CCSD(T)//ωB97X-D3(BJ) gives gaseous BMe2(NMe2) (name: (dimethylamino)dimethylborane) a vertical ionization energy of 9.13 eV. ωB97M-V//ωB97X-D3(BJ) predicts that gaseous MoPhCl5 (name: pentachloro(phenyl)molybdenum) (remark: not checked against measurements) has a vertical ionization energy of 9.15 eV, an IE_ad (rearranged cation structure) of 6.24 eV and a vertical electron affinity of 4.30 eV. CCSD(T)//ωB97X-D3(BJ) gives gaseous SeMe(SiH3) (name: methyl(silyl)selenium) (remark: not checked against measurements) a vertical ionization energy of 8.83 eV, an IP_ad of 8.58 eV, an AEA (anion consists of loosely bound fragments) of 0.06 eV and a vertical detachment energy of the anion (weakly bound fragments) of 2.77 eV. CCSD(T)//ωB97X-D3(BJ) gives gaseous SeCl2 (name: selenium dichloride) (remark: not checked against measurements) a vertical ionization energy of 9.35 eV, an IP_ad of 9.29 eV, a vertical electron affinity of 0.64 eV and a vertical electron detachment energy of the anion of 3.74 eV. CCSD(T)//ωB97X-D3(BJ) predicts that gaseous Nb(SH)2 (name: bis(sulfanyl)niobium) (remark: not checked against measurements) has a vertical ionization energy of 7.78 eV, an IP_ad of 7.33 eV and a vertical electron affinity of 1.25 eV. r2SCAN-D4//ωB97X-D3(BJ) gives gaseous GaMe3(OH2) (name: aquatrimethylgallium) (remark: not checked against measurements) a vertical ionization energy of 8.69 eV and an IP_ad of 7.69 eV. B2GP-PLYP-D3(BJ)//ωB97X-D3(BJ) gives gaseous ZnCl(dmp) (name: chloro(3-dimethylaminopropyl)zinc) (remark: not checked against measurements) a vertical ionization energy of 8.73 eV and an IP_ad of 7.89 eV. r2SCAN-D4//ωB97X-D3(BJ) predicts that gaseous Zr(NH2) (name: amidozirconium) (remark: not checked against measurements; a ground state's spin is unsure) has a vertical ionization energy of 5.89 eV, an IP_ad of 5.88 eV and an EA_ad of 0.58 eV. B2GP-PLYP-D3(BJ)//ωB97X-D3(BJ) predicts that gaseous InMe(NEt2) (name: (diethylamido)(methyl)indium) (remark: not checked against measurements) has a vertical ionization energy of 6.96 eV, an IP_ad of 5.65 eV, a vertical electron affinity of 1.07 eV, an EA_ad of 1.59 eV and a vertical electron detachment energy of the anion of 1.86 eV. B2GP-PLYP-D3(BJ)//ωB97X-D3(BJ) gives gaseous TiCpCl2 (name: dichloro(cyclopentadienyl)titanium) (remark: not checked against measurements) a vertical ionization energy of 7.56 eV, an IP_ad of 7.49 eV, a vertical electron affinity of 0.98 eV, an EA_ad of 1.33 eV and a vertical electron detachment energy of the anion of 1.61 eV. PBE0-D3(BJ)//ωB97X-D3(BJ) gives gaseous Co(CO)2(NO)(CNMe) (name: dicarbonyl(methyl isocyanide)(nitrosyl)cobalt) a vertical ionization energy of 7.46 eV. ωB97M-V//ωB97X-D3(BJ) gives gaseous P(OMe)3 (name: trimethoxyphosphine) (remark: not checked against measurements) a vertical ionization energy of 9.20 eV and an IP_ad of 8.16 eV. B2GP-PLYP-D3(BJ)//ωB97X-D3(BJ) predicts that gaseous SH(OMe) (name: hydrido(methoxo)sulfur) (remark: not checked against measurements) has a vertical ionization energy of 9.50 eV, an IP_ad of 8.75 eV, an EA_ad of 0.24 eV and a vertical electron detachment energy of the anion of 2.42 eV. PBE0-D3(BJ)//ωB97X-D3(BJ) gives gaseous W(CO)3(N2) (name: tricarbonyl(dinitrogen)tungsten) (remark: not checked against measurements) a vertical ionization energy of 8.11 eV, an IP_ad of 8.05 eV, a vertical electron affinity of 1.74 eV, an EA_ad of 1.88 eV and a vertical electron detachment energy of the anion of 2.35 eV. B2GP-PLYP-D3(BJ)//ωB97X-D3(BJ) predicts that gaseous Co(CO)(NO) (name: carbonyl(nitrosyl)cobalt) (remark: not a one-electron transition, so may not be a spectrum's first strong band) has a vertical ionization energy of 7.39 eV. B2GP-PLYP-D3(BJ)//ωB97X-D3(BJ) gives gaseous TaF (name: tantalum monofluoride) (remark: not checked against measurements; includes a large, rough spin-orbit shift; spin-contaminated) a vertical ionization energy of 7.62 eV, an IP_ad of 7.58 eV, a vertical electron affinity of 0.47 eV, an EA_ad of 0.55 eV and a vertical electron detachment energy of the anion of 0.66 eV.